{"formula": "interstitial H near the interface of amorphous Al2O3 on SnO(001)", "case": "0.0 Å deep on the SnO side of interface 1, q = +1 bonds to 1 O, q = -1 bonds to 1 Sn", "xc": "HSE06+D3(BJ)", "remark": "one site in one model; one charge is only metastable; includes a wider rearrangement of the stack; this method missed its lab check", "(+1/-1) charge transition level above the VBM of SnO [eV]": 0.47, "conduction band minimum of SnO minus the (+1/-1) charge transition level [eV]": -0.23, "ε(+1/-1) − E_VBM, a-Al2O3 [eV]": 3.46, "CTL (+1/-1) depth below the a-Al2O3 CBM [eV]": 1.98}